- monoclinic HfO₂, As-for-O substitution, O site with 3 Hf ligands, mean bond length 2.08 Å, net spin moment 1 μB when the charge is 0 and 0 μB when it is -1: HISS (remark: one charge is never the lowest (negative U); such values missed their lab check) vertical PL energy, conduction band electron captured by the defect at q = 0 1.49 eV, optical ionization energy (vertical) for electron detrapping from charge -1 3.48 eV